Computed values

Nb₂C (niobium subcarbide) in P-3m1, No. 164 by DFT (LDA) -> density of states within about 0.2 eV of the Fermi energy 0.478 states/eV per atom
In1 Pt1 Zn1(110) surface in F-43m, No. 216, d_slab = 10.9 Å by r2SCAN+SOC -> electron work function 4.37 eV